{"compound": "Ge(100) 2×1 with both atoms of every dimer bearing one H, after 1.6 HCl per nm² have adsorbed", "system": "A = 1.28 nm² per surface cell", "method": "r²SCAN+rVV10", "remark": "a rebuilt layer, which a real surface needn't reach; from a provisional projection", "average ICOHP of the Cl-Ge bonds for added Cl coordinated to 1 Ge [eV]": -6.05, "mean chlorine–germanium bond order (ICOBI) for added chlorine bound to 1 Ge": 0.85}